When Mo2IrZn (P4/mmm) (on the lattice of Fe2IrZn) is calculated with SevenNet-0 (machine-learned potential), the lowest optical phonon at the zone centre (negative if imaginary) is 134.9 cm⁻¹.
We ran SevenNet-l3i5 (machine-learned potential) on Mg2Hg4Se5S (Cm) (+1.5% biaxial strain in the (100) plane, other dimensions held) and found that its lowest optical phonon at the zone centre (negative if imaginary) is 25.77 cm⁻¹.
When the Sr-Cu-Ga compound SrCu₂Ga (C2/m, No. 12) is calculated with r²SCAN+SOC, the calculated band gap is 0.00 eV.
When the hafnium vanadium nickel germanide HfVNi₂Ge₄ (P4mm, No. 99) (in the HfTiNi₂Ge₄ lattice) is calculated with r²SCAN+rVV10, the spin polarisation near the Fermi level is -24.24 % and the largest spin moment on one atom is 1.229 μB.
When BaYF5 (P4/mmm) (-2.25% biaxial strain in the (001) plane) is calculated with AM05, the calculated smallest direct gap is 6.563 eV.
When TiTaP (Pmmn) (on the lattice of TiVP) is calculated with HSE03, the calculated band gap is 0.00 eV.
We ran PET-OMat-S+D3(BJ) (machine-learned potential) on the potassium cadmium tin sulfide K₂CdSnS₄ (I4̄, No. 82) (remark: without LO-TO splitting) and found that its top optical phonon is 346 cm-1.
We ran PET-MAD-S 1.6+D3(BJ) (machine-learned potential) on MgZn4S4Te (R3m) (remark: without LO-TO splitting) and found that its top optical phonon is 389 cm-1.
We ran DFT-PBEsol on BaCuSnGe2 (I4mm) and found that its energy of formation is -0.41 eV/atom.
When the lanthanum cobalt zinc germanide La₂Co₄ZnGe₃ (P4̄m2, No. 115) is calculated with DFT-PBEsol, the lowest optical phonon at the zone centre (negative if imaginary) is 81.53 cm⁻¹.
When YLa₃Sb₂Se₂ (Pm, No. 6) is calculated with DFT-r2SCAN, the mean distance from La to its 6 nearest neighbours is 3.152 Å and the mean distance from Y to its 6 nearest neighbours is 3.061 Å.
When CuK₄TlO₂S (P4/mmm, No. 123) is calculated with DFT-PBEsol, the mean electron mass is 0.44 m_e.